Computed values

r2SCAN meta-GGA predicts that orthorhombic CPV3 (Cmcm, orthorhombic) has a shear modulus G of 127 GPa and a Young's modulus of 323 GPa. r2SCAN meta-GGA predicts that orthorhombic TiSn5O12 (titanium tin oxide) (Cmmm, orthorhombic) has a shear modulus G of 101 GPa and a Young's modulus of 262 GPa. r²SCAN+U gives triclinic Cu7Mn11O24 (copper manganese oxide) (P1, triclinic) a shear modulus G of 55 GPa and a Young's modulus of 149 GPa. r²SCAN+U predicts that orthorhombic HoMnO3 has a shear modulus G of 80 GPa and a Young's modulus of 209 GPa. r²SCAN+rVV10 gives tetragonal Be2Lu2O7Si (P-421m, tetragonal) a shear modulus G of 100 GPa and a Young's modulus of 254 GPa. r2SCAN meta-GGA predicts that hexagonal intermetallic ScAuIn (P-62c, hexagonal) has a shear modulus G of 55 GPa and a Young's modulus of 139 GPa. r2SCAN meta-GGA predicts that ZnAlAsS (Pmm2) has a shear modulus G of 39 GPa and a Young's modulus of 99 GPa. r2SCAN meta-GGA gives monoclinic In3Mo15Se19 (indium molybdenum selenide) (P21/m, monoclinic) a shear modulus G of 20 GPa and a Young's modulus of 51 GPa. r2SCAN meta-GGA predicts that tetragonal CuGa5Se8 (copper gallium selenide) (P-42m, tetragonal) has a shear modulus G of 27 GPa and a Young's modulus of 68 GPa. r²SCAN+rVV10 predicts that monoclinic NaHgI3 (sodium mercury iodide) (C2/c, monoclinic) has a shear modulus G of 5 GPa and a Young's modulus of 13 GPa. r2SCAN meta-GGA predicts that cubic intermetallic RhIr7 (Fm-3m, cubic) has a shear modulus G of 229 GPa and a Young's modulus of 569 GPa. r2SCAN meta-GGA gives NiRh4Ge2 (R-3m) a shear modulus G of 86 GPa and a Young's modulus of 227 GPa. r2SCAN meta-GGA gives tetragonal intermetallic Zr4CoNi (I422, tetragonal) a shear modulus G of 24 GPa and a Young's modulus of 68 GPa. r2SCAN meta-GGA predicts that tetragonal ordered MgSe0.5S0.5 (P-4m2, tetragonal) has a shear modulus G of 20 GPa and a Young's modulus of 53 GPa. r2SCAN meta-GGA gives Y2Cd3In3 (Pmmm) a shear modulus G of 37 GPa and a Young's modulus of 94 GPa. r²SCAN+rVV10 predicts that AgZn2Al (R-3m) has a shear modulus G of 41 GPa and a Young's modulus of 108 GPa.